Crystal & Symmetry & Method & Remark & Result \\
\hline
TaTi3Ge2 & I4mm & vdW-DF3-opt2 & - & density of states within about 0.2 eV of the Fermi energy 0.748 states/eV per atom \\
trigonal CaF6LiY & P3, trigonal & HISS & doubtful & hole effective mass m_h* harmonically averaged over directions 1.773 m₀ \\